Calculated properties

With binary-encounter-Bethe (BEB) theory on G0W0 levels//ωB97X-D3(BJ), we obtain for gaseous InMe2(NC4H8) (name: dimethyl(pyrrolidino)indium) (remark: not checked against measurements) a total ionisation cross section σ_ion for 50 eV electrons of 24.0 Å², a total ionisation cross section σ_ion for 70 eV electrons of 25.2 Å², a total ionisation cross section σ_ion for 100 eV electrons of 24.5 Å², a total ionisation cross section σ_ion for 200 eV electrons of 19.5 Å², a total ionisation cross section σ_ion for 500 eV electrons of 11.5 Å² and a total ionisation cross section σ_ion for 1000 eV electrons of 7.02 Å².
Calculations on gaseous Ta(NMe2) (name: (dimethylamido)tantalum) with binary-encounter-Bethe (BEB) theory on G0W0 levels//ωB97X-D3(BJ) (remark: not checked against measurements) yield a total ionisation cross section σ_ion for 50 eV electrons of 16.2 Å², a total ionisation cross section σ_ion for 70 eV electrons of 16.3 Å², a total ionisation cross section σ_ion for 100 eV electrons of 15.3 Å², a total ionisation cross section σ_ion for 200 eV electrons of 11.7 Å², a total ionisation cross section σ_ion for 500 eV electrons of 6.67 Å² and a total ionisation cross section σ_ion for 1000 eV electrons of 4.00 Å².
With binary-encounter-Bethe (BEB) theory on G0W0 levels//ωB97X-D3(BJ), we obtain for gaseous HfCpMe2 (name: (cyclopentadienyl)dimethylhafnium) (remark: not checked against measurements) a total ionisation cross section σ_ion for 50 eV electrons of 23.9 Å², a total ionisation cross section σ_ion for 70 eV electrons of 24.7 Å², a total ionisation cross section σ_ion for 100 eV electrons of 23.5 Å², a total ionisation cross section σ_ion for 200 eV electrons of 18.2 Å², a total ionisation cross section σ_ion for 500 eV electrons of 10.5 Å² and a total ionisation cross section σ_ion for 1000 eV electrons of 6.32 Å².
With binary-encounter-Bethe (BEB) theory on G0W0 levels//ωB97X-D3(BJ), we obtain for gaseous Hf(OH)2 (name: dihydroxohafnium) (remark: not checked against measurements) a total ionisation cross section σ_ion for 50 eV electrons of 9.59 Å², a total ionisation cross section σ_ion for 70 eV electrons of 9.87 Å², a total ionisation cross section σ_ion for 100 eV electrons of 9.51 Å², a total ionisation cross section σ_ion for 200 eV electrons of 7.59 Å², a total ionisation cross section σ_ion for 500 eV electrons of 4.52 Å² and a total ionisation cross section σ_ion for 1000 eV electrons of 2.76 Å².